Simulation summary

formula; symmetry; theory; total magnetic moment per atom [μ_B/atom]
Zr6AlGe; P4/mbm; DFT-r2SCAN; 0.00
Sc3FeO6; C2/c, No. 15; r2SCAN+U; 0.00